{"formula": "a-SiO2 with an OH site density of 4.1 sites/nm²", "case": "MoO2Cl2 adsorbed on a full inhibitor layer of dichlorodimethylsilane (bound by SiMe2Cl2 + H* → SiC2H6Cl* + HCl; 2.8 per nm²), less one molecule per cell,, 1.45 nm² surface unit cell", "xc": "ωB97M-V//r2SCAN+rVV10", "remark": "not checked against measurements; one patch of a glass that a learned potential made; the slab has a lower form", "adsorption energy for molecular (undissociated) adsorption, negative if favourable [eV]": -0.72}
{"formula": "clean TiN(100) surface", "case": "dichlorodimethylsilane adsorbed, 1.16 nm² surface unit cell", "xc": "optB88-vdW//r2SCAN+rVV10", "remark": "not checked against measurements", "adsorption energy for molecular (undissociated) adsorption, negative if favourable [eV]": -1.43}
{"formula": "clean W(110)", "case": "tetrakis(dimethylamido)hafnium adsorbed on a full inhibitor layer of (diethylamino)trimethylsilane (bound by SiMe3(NEt2) → SiC7H18N* + ½ H2; 2.0 per nm²), less one molecule per cell,, 1.48 nm² surface unit cell", "xc": "r2SCAN+rVV10", "remark": "not checked against measurements", "adsorption energy for molecular (undissociated) adsorption, negative if favourable [eV]": -1.81}
{"formula": "amorphous Al2O3 with 7.2 OH per nm²", "case": "HfCl4 adsorbed on a full inhibitor layer of acetic acid (bound by AcOH + OH* → C2H3O2* + H2O; 5.4 per nm²), 1.11 nm² cell", "xc": "ωB97M-V//r2SCAN+rVV10", "remark": "not checked against measurements; includes a rearrangement of the surface; one patch of a glass that a learned potential made; the reference layer relaxed to a lower form; the slab has a lower form", "adsorption energy for molecular (undissociated) adsorption, negative if favourable [eV]": -2.04}